Computed values

Q: What does r²SCAN+rVV10 with HSE06 band edges give for Fm-3m CaSe(100) on Pm-3m SrZrO3(100)?
A: The valence offset (film less substrate) is 2.38 eV and the conduction offset (film less substrate) is 0.379 eV.